DFT results

With r²SCAN on r²SCAN+rVV10 geometries, we obtain for an F atom (bonded to Mo; accepting an H bond from O; one of 5 alike) of intact adsorbed MoF6 on hydroxylated α-Al2O3(0001), with 15.3 bridging OH per nm² (coverage 0.73 per nm²) (remark: a bond of the surface opens; less sure, as electrons probably drifted into a level that the hole pulls down) a Bader charge on F in the core-hole state, including the charge of the hole of 0.02 e and a core-hole-induced increase in the adsorbate's Bader electron count (overestimates CT) of 0.33. Calculations on an F atom (bonded to Hf; accepting an H bond from N; one of 2 alike) of intact adsorbed HfF4 on β-Si3N4(0001) slab terminated by 6.0 NH2 and 6.0 NH per square nanometer of surface (coverage 0.67 per nm²) with r²SCAN on r²SCAN+rVV10 geometries yield an initial-state Bader charge of F (no core hole) of -0.73 e, a Bader charge on F in the core-hole state, including the charge of the hole of 0.03 e and a core-hole-induced increase in the adsorbate's Bader electron count (overestimates CT) of 0.11. Calculations on an F atom (bonded to Si; accepting an H bond from O) of intact adsorbed SiF2 on amorphous SiO2 with a surface OH density of 4.1 nm⁻² (coverage 0.69 per nm²) with r²SCAN on r²SCAN+rVV10 geometries (remark: one small patch, and a learned potential made the glass; the surface is metastable, as it has a lower form; at best metastable, as a reacted form is lower) yield an initial-state Bader charge of F (no core hole) of -0.88 e, a Bader charge on F in the core-hole state, including the charge of the hole of -0.07 e and a core-hole-induced increase in the adsorbate's Bader electron count (overestimates CT) of 0.09. With r²SCAN on r²SCAN+rVV10 geometries, we obtain for an F atom (bonded to B; one of 3 alike) of intact adsorbed BF3 on Si(100)-(2×1) with every dimer capped by one OH and one H, the OH groups aligned on one side of the row (coverage 0.85 per nm²) an initial-state Bader charge of F (no core hole) of -0.86 e, a Bader charge on F in the core-hole state, including the charge of the hole of -0.03 e, a core-hole-induced increase in the adsorbate's Bader electron count (overestimates CT) of 0.10 and a full span of initial-state F 1s XPS shifts within the set of like atoms (highest − lowest) of 0.32 eV.